Mg6TiO8 (space group Fm-3m, cubic), temperature: 300, mass of: Mg, mass: 87.6 / Boltzmann equation in r²SCAN, with Mg's mass set to 87.6 / r2SCAN Boltzmann-transport lattice thermal conductivity κ_lat at 300 K, averaged over x, y and z, with the mass of one element artificially changed 8.62 W/m·K / r2SCAN Boltzmann-transport lattice thermal conductivity κl along the best-conducting direction at 300 K after mass substitution on one element 8.62 W/m·K / r2SCAN BTE phonon thermal conductivity κph in the direction of poorest heat conduction at 300 K, with one element assigned a different mass 8.62 W/m·K / κ_lat anisotropy ratio (max/min) at 300 K from the r2SCAN phonon BTE with mass substitution on a single element 1.00 / direction-averaged κL at 300 K without isotope scattering (r2SCAN phonon BTE, modified atomic mass for one element) 8.95 W/m·K / mean phonon Γ/ω at 300 K (r2SCAN BTE, atomic mass of one species altered) 2.28 %
CdInAsS (space group R3m, rhombohedral), temperature: 300, mass of: S, mass: 79.0 / Boltzmann equation in r²SCAN+rVV10, with S's mass set to 79 / r2SCAN Boltzmann-transport lattice thermal conductivity κ_lat at 300 K, averaged over x, y and z, with the mass of one element artificially changed 8.93 W/m·K / r2SCAN Boltzmann-transport lattice thermal conductivity κl along the best-conducting direction at 300 K after mass substitution on one element 9.29 W/m·K / r2SCAN BTE phonon thermal conductivity κph in the direction of poorest heat conduction at 300 K, with one element assigned a different mass 8.75 W/m·K / κ_lat anisotropy ratio (max/min) at 300 K from the r2SCAN phonon BTE with mass substitution on a single element 1.06 / direction-averaged κL at 300 K without isotope scattering (r2SCAN phonon BTE, modified atomic mass for one element) 9.01 W/m·K / mean phonon Γ/ω at 300 K (r2SCAN BTE, atomic mass of one species altered) 1.69 %
In2GeS (space group I-42d, tetragonal), temperature: 300, mass of: S, mass: 79.0 / Boltzmann equation in r²SCAN+rVV10, with S's mass set to 79 / r2SCAN Boltzmann-transport lattice thermal conductivity κ_lat at 300 K, averaged over x, y and z, with the mass of one element artificially changed 6.70 W/m·K / r2SCAN Boltzmann-transport lattice thermal conductivity κl along the best-conducting direction at 300 K after mass substitution on one element 6.80 W/m·K / r2SCAN BTE phonon thermal conductivity κph in the direction of poorest heat conduction at 300 K, with one element assigned a different mass 6.50 W/m·K / κ_lat anisotropy ratio (max/min) at 300 K from the r2SCAN phonon BTE with mass substitution on a single element 1.05 / direction-averaged κL at 300 K without isotope scattering (r2SCAN phonon BTE, modified atomic mass for one element) 6.75 W/m·K / mean phonon Γ/ω at 300 K (r2SCAN BTE, atomic mass of one species altered) 1.52 %
MgMnTe2 (space group P-4m2, tetragonal), temperature: 300, mass of: Mg, mass: 127.6 / Boltzmann equation in r²SCAN, with Mg's mass set to 127.6 (remark: without scattering by spins) / r2SCAN Boltzmann-transport lattice thermal conductivity κ_lat at 300 K, averaged over x, y and z, with the mass of one element artificially changed 7.11 W/m·K / r2SCAN Boltzmann-transport lattice thermal conductivity κl along the best-conducting direction at 300 K after mass substitution on one element 7.20 W/m·K / r2SCAN BTE phonon thermal conductivity κph in the direction of poorest heat conduction at 300 K, with one element assigned a different mass 7.06 W/m·K / κ_lat anisotropy ratio (max/min) at 300 K from the r2SCAN phonon BTE with mass substitution on a single element 1.02 / direction-averaged κL at 300 K without isotope scattering (r2SCAN phonon BTE, modified atomic mass for one element) 7.33 W/m·K / κph,a (300 K, r2SCAN BTE, modified mass for one atomic species) 7.06 W/m·K
LiGaGe-type LiBeSb (space group P63mc, hexagonal), temperature: 300, grain: 20, mass of: Be, mass: 65.4 / Boltzmann equation in r²SCAN+rVV10, with Be's mass set to 65.4 / r2SCAN Boltzmann-transport lattice thermal conductivity κ_lat at 300 K, averaged over x, y and z, with the mass of one element artificially changed 5.69 W/m·K / r2SCAN Boltzmann-transport lattice thermal conductivity κl along the best-conducting direction at 300 K after mass substitution on one element 6.31 W/m·K / r2SCAN BTE phonon thermal conductivity κph in the direction of poorest heat conduction at 300 K, with one element assigned a different mass 5.37 W/m·K / κ_lat anisotropy ratio (max/min) at 300 K from the r2SCAN phonon BTE with mass substitution on a single element 1.18 / direction-averaged κL at 300 K without isotope scattering (r2SCAN phonon BTE, modified atomic mass for one element) 5.73 W/m·K / mean phonon Γ/ω at 300 K (r2SCAN BTE, atomic mass of one species altered) 2.05 %
Ca3SnSe4 (space group R-3m), temperature: 300, mass of: Se, mass: 127.6 / Boltzmann equation in r²SCAN, with Se's mass set to 127.6 / r2SCAN Boltzmann-transport lattice thermal conductivity κ_lat at 300 K, averaged over x, y and z, with the mass of one element artificially changed 1.51 W/m·K / r2SCAN Boltzmann-transport lattice thermal conductivity κl along the best-conducting direction at 300 K after mass substitution on one element 1.57 W/m·K / r2SCAN BTE phonon thermal conductivity κph in the direction of poorest heat conduction at 300 K, with one element assigned a different mass 1.38 W/m·K / κ_lat anisotropy ratio (max/min) at 300 K from the r2SCAN phonon BTE with mass substitution on a single element 1.14 / direction-averaged κL at 300 K without isotope scattering (r2SCAN phonon BTE, modified atomic mass for one element) 1.52 W/m·K / mean phonon Γ/ω at 300 K (r2SCAN BTE, atomic mass of one species altered) 5.91 %
HgZn2Te3 (space group Cc), temperature: 300, mass of: Hg, mass: 112.4 / Boltzmann equation in r²SCAN+rVV10, with Hg's mass set to 112.4 / r2SCAN Boltzmann-transport lattice thermal conductivity κ_lat at 300 K, averaged over x, y and z, with the mass of one element artificially changed 2.49 W/m·K / r2SCAN Boltzmann-transport lattice thermal conductivity κl along the best-conducting direction at 300 K after mass substitution on one element 2.76 W/m·K / r2SCAN BTE phonon thermal conductivity κph in the direction of poorest heat conduction at 300 K, with one element assigned a different mass 2.16 W/m·K / κ_lat anisotropy ratio (max/min) at 300 K from the r2SCAN phonon BTE with mass substitution on a single element 1.28 / direction-averaged κL at 300 K without isotope scattering (r2SCAN phonon BTE, modified atomic mass for one element) 2.51 W/m·K / mean phonon Γ/ω at 300 K (r2SCAN BTE, atomic mass of one species altered) 2.31 %
Ac6NpO12 (space group R-3), temperature: 300, grain: 50, mass of: Ac, mass: 164.9 / Boltzmann equation in r²SCAN, with Ac's mass set to 164.9 (remark: without scattering by spins) / r2SCAN Boltzmann-transport lattice thermal conductivity κ_lat at 300 K, averaged over x, y and z, with the mass of one element artificially changed 4.48 W/m·K / r2SCAN Boltzmann-transport lattice thermal conductivity κl along the best-conducting direction at 300 K after mass substitution on one element 4.95 W/m·K / r2SCAN BTE phonon thermal conductivity κph in the direction of poorest heat conduction at 300 K, with one element assigned a different mass 4.25 W/m·K / κ_lat anisotropy ratio (max/min) at 300 K from the r2SCAN phonon BTE with mass substitution on a single element 1.16 / direction-averaged κL at 300 K without isotope scattering (r2SCAN phonon BTE, modified atomic mass for one element) 4.48 W/m·K / κph,a (300 K, r2SCAN BTE, modified mass for one atomic species) 4.25 W/m·K
Mg2Ge2Sb3P (space group C2, monoclinic), temperature: 300, mass of: Sb, mass: 74.9 / Boltzmann equation in r²SCAN, with Sb's mass set to 74.9 / r2SCAN Boltzmann-transport lattice thermal conductivity κ_lat at 300 K, averaged over x, y and z, with the mass of one element artificially changed 8.81 W/m·K / r2SCAN Boltzmann-transport lattice thermal conductivity κl along the best-conducting direction at 300 K after mass substitution on one element 9.28 W/m·K / r2SCAN BTE phonon thermal conductivity κph in the direction of poorest heat conduction at 300 K, with one element assigned a different mass 8.20 W/m·K / κ_lat anisotropy ratio (max/min) at 300 K from the r2SCAN phonon BTE with mass substitution on a single element 1.13 / direction-averaged κL at 300 K without isotope scattering (r2SCAN phonon BTE, modified atomic mass for one element) 8.97 W/m·K / mean phonon Γ/ω at 300 K (r2SCAN BTE, atomic mass of one species altered) 1.11 %
SiSeS (space group P21/c), temperature: 300, mass of: Se, mass: 127.6 / Boltzmann equation in r²SCAN+D4, with Se's mass set to 127.6 / r2SCAN Boltzmann-transport lattice thermal conductivity κ_lat at 300 K, averaged over x, y and z, with the mass of one element artificially changed 2.87 W/m·K / r2SCAN Boltzmann-transport lattice thermal conductivity κl along the best-conducting direction at 300 K after mass substitution on one element 5.63 W/m·K / r2SCAN BTE phonon thermal conductivity κph in the direction of poorest heat conduction at 300 K, with one element assigned a different mass 0.70 W/m·K / κ_lat anisotropy ratio (max/min) at 300 K from the r2SCAN phonon BTE with mass substitution on a single element 8.08 / direction-averaged κL at 300 K without isotope scattering (r2SCAN phonon BTE, modified atomic mass for one element) 2.97 W/m·K / mean phonon Γ/ω at 300 K (r2SCAN BTE, atomic mass of one species altered) 0.88 %
Ag2CdSiTe4 (space group I-42m, tetragonal), temperature: 300, mass of: Si, mass: 118.7 / Boltzmann equation in r²SCAN+rVV10, with Si's mass set to 118.7 / r2SCAN Boltzmann-transport lattice thermal conductivity κ_lat at 300 K, averaged over x, y and z, with the mass of one element artificially changed 0.83 W/m·K / r2SCAN Boltzmann-transport lattice thermal conductivity κl along the best-conducting direction at 300 K after mass substitution on one element 0.89 W/m·K / r2SCAN BTE phonon thermal conductivity κph in the direction of poorest heat conduction at 300 K, with one element assigned a different mass 0.71 W/m·K / κ_lat anisotropy ratio (max/min) at 300 K from the r2SCAN phonon BTE with mass substitution on a single element 1.25 / direction-averaged κL at 300 K without isotope scattering (r2SCAN phonon BTE, modified atomic mass for one element) 0.84 W/m·K / mean phonon Γ/ω at 300 K (r2SCAN BTE, atomic mass of one species altered) 5.25 %
ordered CuTe0.5S0.5 (space group P-4m2, tetragonal), temperature: 300, mass of: Te, mass: 32.1 / Boltzmann equation in r²SCAN+rVV10, with Te's mass set to 32.1 (remark: without scattering by electrons; metallic, and in good metals electrons carry most of the heat; the lattice part leaves out scattering by electrons, so may be too high) / r2SCAN Boltzmann-transport lattice thermal conductivity κ_lat at 300 K, averaged over x, y and z, with the mass of one element artificially changed 6.83 W/m·K / r2SCAN Boltzmann-transport lattice thermal conductivity κl along the best-conducting direction at 300 K after mass substitution on one element 7.91 W/m·K / r2SCAN BTE phonon thermal conductivity κph in the direction of poorest heat conduction at 300 K, with one element assigned a different mass 6.29 W/m·K / κ_lat anisotropy ratio (max/min) at 300 K from the r2SCAN phonon BTE with mass substitution on a single element 1.26 / direction-averaged κL at 300 K without isotope scattering (r2SCAN phonon BTE, modified atomic mass for one element) 6.91 W/m·K / κph,a (300 K, r2SCAN BTE, modified mass for one atomic species) 6.29 W/m·K
Mg3ZnSe4 (space group P-43m), temperature: 300, mass of: Mg, mass: 51.7 / Boltzmann equation in r²SCAN, with Mg's mass set to 51.7 / r2SCAN Boltzmann-transport lattice thermal conductivity κ_lat at 300 K, averaged over x, y and z, with the mass of one element artificially changed 14.19 W/m·K / r2SCAN Boltzmann-transport lattice thermal conductivity κl along the best-conducting direction at 300 K after mass substitution on one element 14.19 W/m·K / r2SCAN BTE phonon thermal conductivity κph in the direction of poorest heat conduction at 300 K, with one element assigned a different mass 14.19 W/m·K / κ_lat anisotropy ratio (max/min) at 300 K from the r2SCAN phonon BTE with mass substitution on a single element 1.00 / direction-averaged κL at 300 K without isotope scattering (r2SCAN phonon BTE, modified atomic mass for one element) 14.91 W/m·K / mean phonon Γ/ω at 300 K (r2SCAN BTE, atomic mass of one species altered) 0.88 %
ZnAl10O16 (space group R3m, rhombohedral), temperature: 300, mass of: Zn, mass: 24.3 / Boltzmann equation in r²SCAN, with Zn's mass set to 24.3 / r2SCAN Boltzmann-transport lattice thermal conductivity κ_lat at 300 K, averaged over x, y and z, with the mass of one element artificially changed 27.41 W/m·K / r2SCAN Boltzmann-transport lattice thermal conductivity κl along the best-conducting direction at 300 K after mass substitution on one element 27.85 W/m·K / r2SCAN BTE phonon thermal conductivity κph in the direction of poorest heat conduction at 300 K, with one element assigned a different mass 26.54 W/m·K / κ_lat anisotropy ratio (max/min) at 300 K from the r2SCAN phonon BTE with mass substitution on a single element 1.05 / direction-averaged κL at 300 K without isotope scattering (r2SCAN phonon BTE, modified atomic mass for one element) 27.48 W/m·K / mean phonon Γ/ω at 300 K (r2SCAN BTE, atomic mass of one species altered) 0.80 %
MgCd2Te3 (space group Cc, monoclinic), temperature: 300, grain: 20, mass of: Mg, mass: 112.4 / Boltzmann equation in r²SCAN+rVV10, with Mg's mass set to 112.4 / r2SCAN Boltzmann-transport lattice thermal conductivity κ_lat at 300 K, averaged over x, y and z, with the mass of one element artificially changed 4.39 W/m·K / r2SCAN Boltzmann-transport lattice thermal conductivity κl along the best-conducting direction at 300 K after mass substitution on one element 4.64 W/m·K / r2SCAN BTE phonon thermal conductivity κph in the direction of poorest heat conduction at 300 K, with one element assigned a different mass 4.24 W/m·K / κ_lat anisotropy ratio (max/min) at 300 K from the r2SCAN phonon BTE with mass substitution on a single element 1.09 / direction-averaged κL at 300 K without isotope scattering (r2SCAN phonon BTE, modified atomic mass for one element) 4.44 W/m·K / mean phonon Γ/ω at 300 K (r2SCAN BTE, atomic mass of one species altered) 2.20 %
pyrite-type magnesium ditelluride, temperature: 300, mass of: Mg, mass: 101.0 / Boltzmann equation in r²SCAN, with Mg's mass set to 101 / r2SCAN Boltzmann-transport lattice thermal conductivity κ_lat at 300 K, averaged over x, y and z, with the mass of one element artificially changed 2.17 W/m·K / r2SCAN Boltzmann-transport lattice thermal conductivity κl along the best-conducting direction at 300 K after mass substitution on one element 2.17 W/m·K / r2SCAN BTE phonon thermal conductivity κph in the direction of poorest heat conduction at 300 K, with one element assigned a different mass 2.17 W/m·K / κ_lat anisotropy ratio (max/min) at 300 K from the r2SCAN phonon BTE with mass substitution on a single element 1.00 / direction-averaged κL at 300 K without isotope scattering (r2SCAN phonon BTE, modified atomic mass for one element) 2.21 W/m·K / mean phonon Γ/ω at 300 K (r2SCAN BTE, atomic mass of one species altered) 1.80 %
9R perovskite barium metasilicate, temperature: 300, mass of: O, mass: 1.0 / Boltzmann equation in r²SCAN, with O's mass set to 1 / r2SCAN Boltzmann-transport lattice thermal conductivity κ_lat at 300 K, averaged over x, y and z, with the mass of one element artificially changed 9.10 W/m·K / r2SCAN Boltzmann-transport lattice thermal conductivity κl along the best-conducting direction at 300 K after mass substitution on one element 12.05 W/m·K / r2SCAN BTE phonon thermal conductivity κph in the direction of poorest heat conduction at 300 K, with one element assigned a different mass 7.62 W/m·K / κ_lat anisotropy ratio (max/min) at 300 K from the r2SCAN phonon BTE with mass substitution on a single element 1.58 / direction-averaged κL at 300 K without isotope scattering (r2SCAN phonon BTE, modified atomic mass for one element) 9.20 W/m·K / mean phonon Γ/ω at 300 K (r2SCAN BTE, atomic mass of one species altered) 3.94 %
YAB (YAB), temperature: 300, grain: 20, mass of: Al, mass: 69.7 / Boltzmann equation in r²SCAN, with Al's mass set to 69.7 / r2SCAN Boltzmann-transport lattice thermal conductivity κ_lat at 300 K, averaged over x, y and z, with the mass of one element artificially changed 9.56 W/m·K / r2SCAN Boltzmann-transport lattice thermal conductivity κl along the best-conducting direction at 300 K after mass substitution on one element 11.29 W/m·K / r2SCAN BTE phonon thermal conductivity κph in the direction of poorest heat conduction at 300 K, with one element assigned a different mass 8.70 W/m·K / κ_lat anisotropy ratio (max/min) at 300 K from the r2SCAN phonon BTE with mass substitution on a single element 1.30 / direction-averaged κL at 300 K without isotope scattering (r2SCAN phonon BTE, modified atomic mass for one element) 9.61 W/m·K / mean phonon Γ/ω at 300 K (r2SCAN BTE, atomic mass of one species altered) 1.13 %
Ba2Ga2O5 (space group Pbca), temperature: 300, mass of: Ba, mass: 87.6 / Boltzmann equation in r²SCAN, with Ba's mass set to 87.6 / r2SCAN Boltzmann-transport lattice thermal conductivity κ_lat at 300 K, averaged over x, y and z, with the mass of one element artificially changed 2.07 W/m·K / r2SCAN Boltzmann-transport lattice thermal conductivity κl along the best-conducting direction at 300 K after mass substitution on one element 2.48 W/m·K / r2SCAN BTE phonon thermal conductivity κph in the direction of poorest heat conduction at 300 K, with one element assigned a different mass 1.55 W/m·K / κ_lat anisotropy ratio (max/min) at 300 K from the r2SCAN phonon BTE with mass substitution on a single element 1.60 / direction-averaged κL at 300 K without isotope scattering (r2SCAN phonon BTE, modified atomic mass for one element) 2.11 W/m·K / mean phonon Γ/ω at 300 K (r2SCAN BTE, atomic mass of one species altered) 2.65 %
MgBeTe2 (space group I-42d, tetragonal), temperature: 300, mass of: Mg, mass: 65.4 / Boltzmann equation in r²SCAN+rVV10, with Mg's mass set to 65.4 / r2SCAN Boltzmann-transport lattice thermal conductivity κ_lat at 300 K, averaged over x, y and z, with the mass of one element artificially changed 9.80 W/m·K / r2SCAN Boltzmann-transport lattice thermal conductivity κl along the best-conducting direction at 300 K after mass substitution on one element 10.27 W/m·K / r2SCAN BTE phonon thermal conductivity κph in the direction of poorest heat conduction at 300 K, with one element assigned a different mass 8.85 W/m·K / κ_lat anisotropy ratio (max/min) at 300 K from the r2SCAN phonon BTE with mass substitution on a single element 1.16 / direction-averaged κL at 300 K without isotope scattering (r2SCAN phonon BTE, modified atomic mass for one element) 10.24 W/m·K / mean phonon Γ/ω at 300 K (r2SCAN BTE, atomic mass of one species altered) 0.64 %
perovskite potassium zinc fluoride (space group Pm-3m, cubic), temperature: 300, mass of: K, mass: 85.5 / Boltzmann equation in r²SCAN, with K's mass set to 85.5 / r2SCAN Boltzmann-transport lattice thermal conductivity κ_lat at 300 K, averaged over x, y and z, with the mass of one element artificially changed 2.74 W/m·K / r2SCAN Boltzmann-transport lattice thermal conductivity κl along the best-conducting direction at 300 K after mass substitution on one element 2.74 W/m·K / r2SCAN BTE phonon thermal conductivity κph in the direction of poorest heat conduction at 300 K, with one element assigned a different mass 2.74 W/m·K / κ_lat anisotropy ratio (max/min) at 300 K from the r2SCAN phonon BTE with mass substitution on a single element 1.00 / direction-averaged κL at 300 K without isotope scattering (r2SCAN phonon BTE, modified atomic mass for one element) 2.76 W/m·K / mean phonon Γ/ω at 300 K (r2SCAN BTE, atomic mass of one species altered) 6.99 %
BiBO3 (bismuth orthoborate) (space group P21/c, monoclinic), temperature: 300, mass of: Bi, mass: 108.2 / Boltzmann equation in r²SCAN, with Bi's mass set to 108.2 / r2SCAN Boltzmann-transport lattice thermal conductivity κ_lat at 300 K, averaged over x, y and z, with the mass of one element artificially changed 2.18 W/m·K / r2SCAN Boltzmann-transport lattice thermal conductivity κl along the best-conducting direction at 300 K after mass substitution on one element 2.58 W/m·K / r2SCAN BTE phonon thermal conductivity κph in the direction of poorest heat conduction at 300 K, with one element assigned a different mass 1.70 W/m·K / κ_lat anisotropy ratio (max/min) at 300 K from the r2SCAN phonon BTE with mass substitution on a single element 1.52 / direction-averaged κL at 300 K without isotope scattering (r2SCAN phonon BTE, modified atomic mass for one element) 2.19 W/m·K / mean phonon Γ/ω at 300 K (r2SCAN BTE, atomic mass of one species altered) 3.40 %
Mg2GaAsN4 (space group Pmn21, orthorhombic), temperature: 300, mass of: Ga, mass: 114.8 / Boltzmann equation in r²SCAN, with Ga's mass set to 114.8 / r2SCAN Boltzmann-transport lattice thermal conductivity κ_lat at 300 K, averaged over x, y and z, with the mass of one element artificially changed 49.51 W/m·K / r2SCAN Boltzmann-transport lattice thermal conductivity κl along the best-conducting direction at 300 K after mass substitution on one element 56.10 W/m·K / r2SCAN BTE phonon thermal conductivity κph in the direction of poorest heat conduction at 300 K, with one element assigned a different mass 38.06 W/m·K / κ_lat anisotropy ratio (max/min) at 300 K from the r2SCAN phonon BTE with mass substitution on a single element 1.47 / direction-averaged κL at 300 K without isotope scattering (r2SCAN phonon BTE, modified atomic mass for one element) 51.73 W/m·K / mean phonon Γ/ω at 300 K (r2SCAN BTE, atomic mass of one species altered) 0.53 %
huntite-type neodymium gallium borate, temperature: 300, mass of: B, mass: 2.0 / Boltzmann equation in r²SCAN, with B's mass set to 2 / r2SCAN Boltzmann-transport lattice thermal conductivity κ_lat at 300 K, averaged over x, y and z, with the mass of one element artificially changed 5.03 W/m·K / r2SCAN Boltzmann-transport lattice thermal conductivity κl along the best-conducting direction at 300 K after mass substitution on one element 5.66 W/m·K / r2SCAN BTE phonon thermal conductivity κph in the direction of poorest heat conduction at 300 K, with one element assigned a different mass 4.71 W/m·K / κ_lat anisotropy ratio (max/min) at 300 K from the r2SCAN phonon BTE with mass substitution on a single element 1.20 / direction-averaged κL at 300 K without isotope scattering (r2SCAN phonon BTE, modified atomic mass for one element) 5.09 W/m·K / mean phonon Γ/ω at 300 K (r2SCAN BTE, atomic mass of one species altered) 1.89 %
MgSiAsP (space group Cc, monoclinic), temperature: 300, mass of: As, mass: 31.0 / Boltzmann equation in r²SCAN, with As's mass set to 31 / r2SCAN Boltzmann-transport lattice thermal conductivity κ_lat at 300 K, averaged over x, y and z, with the mass of one element artificially changed 22.82 W/m·K / r2SCAN Boltzmann-transport lattice thermal conductivity κl along the best-conducting direction at 300 K after mass substitution on one element 23.55 W/m·K / r2SCAN BTE phonon thermal conductivity κph in the direction of poorest heat conduction at 300 K, with one element assigned a different mass 22.27 W/m·K / κ_lat anisotropy ratio (max/min) at 300 K from the r2SCAN phonon BTE with mass substitution on a single element 1.06 / direction-averaged κL at 300 K without isotope scattering (r2SCAN phonon BTE, modified atomic mass for one element) 23.29 W/m·K / mean phonon Γ/ω at 300 K (r2SCAN BTE, atomic mass of one species altered) 0.64 %
MgGaAlSe4 (space group I-4, tetragonal), temperature: 300, mass of: Se, mass: 32.1 / Boltzmann equation in r²SCAN+rVV10, with Se's mass set to 32.1 / r2SCAN Boltzmann-transport lattice thermal conductivity κ_lat at 300 K, averaged over x, y and z, with the mass of one element artificially changed 9.00 W/m·K / r2SCAN Boltzmann-transport lattice thermal conductivity κl along the best-conducting direction at 300 K after mass substitution on one element 11.05 W/m·K / r2SCAN BTE phonon thermal conductivity κph in the direction of poorest heat conduction at 300 K, with one element assigned a different mass 7.97 W/m·K / κ_lat anisotropy ratio (max/min) at 300 K from the r2SCAN phonon BTE with mass substitution on a single element 1.39 / direction-averaged κL at 300 K without isotope scattering (r2SCAN phonon BTE, modified atomic mass for one element) 9.21 W/m·K / mean phonon Γ/ω at 300 K (r2SCAN BTE, atomic mass of one species altered) 0.80 %
SrZnOTe (space group P63mc, hexagonal), temperature: 300, mass of: Sr, mass: 177.0 / Boltzmann equation in r²SCAN, with Sr's mass set to 177 / r2SCAN Boltzmann-transport lattice thermal conductivity κ_lat at 300 K, averaged over x, y and z, with the mass of one element artificially changed 4.41 W/m·K / r2SCAN Boltzmann-transport lattice thermal conductivity κl along the best-conducting direction at 300 K after mass substitution on one element 5.54 W/m·K / r2SCAN BTE phonon thermal conductivity κph in the direction of poorest heat conduction at 300 K, with one element assigned a different mass 2.16 W/m·K / κ_lat anisotropy ratio (max/min) at 300 K from the r2SCAN phonon BTE with mass substitution on a single element 2.57 / direction-averaged κL at 300 K without isotope scattering (r2SCAN phonon BTE, modified atomic mass for one element) 4.48 W/m·K / mean phonon Γ/ω at 300 K (r2SCAN BTE, atomic mass of one species altered) 1.53 %
Al2SiS (space group I-42d, tetragonal), temperature: 300, mass of: S, mass: 8.0 / Boltzmann equation in r²SCAN, with S's mass set to 8 / r2SCAN Boltzmann-transport lattice thermal conductivity κ_lat at 300 K, averaged over x, y and z, with the mass of one element artificially changed 28.61 W/m·K / r2SCAN Boltzmann-transport lattice thermal conductivity κl along the best-conducting direction at 300 K after mass substitution on one element 28.98 W/m·K / r2SCAN BTE phonon thermal conductivity κph in the direction of poorest heat conduction at 300 K, with one element assigned a different mass 28.42 W/m·K / κ_lat anisotropy ratio (max/min) at 300 K from the r2SCAN phonon BTE with mass substitution on a single element 1.02 / direction-averaged κL at 300 K without isotope scattering (r2SCAN phonon BTE, modified atomic mass for one element) 28.83 W/m·K / mean phonon Γ/ω at 300 K (r2SCAN BTE, atomic mass of one species altered) 0.93 %
Na2ZnSiO4 (sodium zinc orthosilicate) (space group Pc, monoclinic), temperature: 300, mass of: Si, mass: 72.6 / Boltzmann equation in r²SCAN, with Si's mass set to 72.6 / r2SCAN Boltzmann-transport lattice thermal conductivity κ_lat at 300 K, averaged over x, y and z, with the mass of one element artificially changed 5.40 W/m·K / r2SCAN Boltzmann-transport lattice thermal conductivity κl along the best-conducting direction at 300 K after mass substitution on one element 6.75 W/m·K / r2SCAN BTE phonon thermal conductivity κph in the direction of poorest heat conduction at 300 K, with one element assigned a different mass 4.30 W/m·K / κ_lat anisotropy ratio (max/min) at 300 K from the r2SCAN phonon BTE with mass substitution on a single element 1.57 / direction-averaged κL at 300 K without isotope scattering (r2SCAN phonon BTE, modified atomic mass for one element) 5.43 W/m·K / mean phonon Γ/ω at 300 K (r2SCAN BTE, atomic mass of one species altered) 2.62 %
Ba2SbBr (space group R-3m, rhombohedral), temperature: 300, mass of: Ba, mass: 87.6 / Boltzmann equation in r²SCAN+rVV10, with Ba's mass set to 87.6 / r2SCAN Boltzmann-transport lattice thermal conductivity κ_lat at 300 K, averaged over x, y and z, with the mass of one element artificially changed 1.50 W/m·K / r2SCAN Boltzmann-transport lattice thermal conductivity κl along the best-conducting direction at 300 K after mass substitution on one element 1.71 W/m·K / r2SCAN BTE phonon thermal conductivity κph in the direction of poorest heat conduction at 300 K, with one element assigned a different mass 1.07 W/m·K / κ_lat anisotropy ratio (max/min) at 300 K from the r2SCAN phonon BTE with mass substitution on a single element 1.60 / direction-averaged κL at 300 K without isotope scattering (r2SCAN phonon BTE, modified atomic mass for one element) 1.50 W/m·K / mean phonon Γ/ω at 300 K (r2SCAN BTE, atomic mass of one species altered) 3.00 %
LiNbO3-type zinc metastannate, temperature: 300, mass of: Zn, mass: 24.3 / Boltzmann equation in r²SCAN, with Zn's mass set to 24.3 / r2SCAN Boltzmann-transport lattice thermal conductivity κ_lat at 300 K, averaged over x, y and z, with the mass of one element artificially changed 9.67 W/m·K / r2SCAN Boltzmann-transport lattice thermal conductivity κl along the best-conducting direction at 300 K after mass substitution on one element 10.46 W/m·K / r2SCAN BTE phonon thermal conductivity κph in the direction of poorest heat conduction at 300 K, with one element assigned a different mass 9.27 W/m·K / κ_lat anisotropy ratio (max/min) at 300 K from the r2SCAN phonon BTE with mass substitution on a single element 1.13 / direction-averaged κL at 300 K without isotope scattering (r2SCAN phonon BTE, modified atomic mass for one element) 9.78 W/m·K / mean phonon Γ/ω at 300 K (r2SCAN BTE, atomic mass of one species altered) 1.87 %
Mg4ZnS5 (space group R3m), temperature: 300, mass of: Zn, mass: 46.7 / Boltzmann equation in r²SCAN+rVV10, with Zn's mass set to 46.7 / r2SCAN Boltzmann-transport lattice thermal conductivity κ_lat at 300 K, averaged over x, y and z, with the mass of one element artificially changed 20.30 W/m·K / r2SCAN Boltzmann-transport lattice thermal conductivity κl along the best-conducting direction at 300 K after mass substitution on one element 22.74 W/m·K / r2SCAN BTE phonon thermal conductivity κph in the direction of poorest heat conduction at 300 K, with one element assigned a different mass 15.44 W/m·K / κ_lat anisotropy ratio (max/min) at 300 K from the r2SCAN phonon BTE with mass substitution on a single element 1.47 / direction-averaged κL at 300 K without isotope scattering (r2SCAN phonon BTE, modified atomic mass for one element) 21.17 W/m·K / mean phonon Γ/ω at 300 K (r2SCAN BTE, atomic mass of one species altered) 0.85 %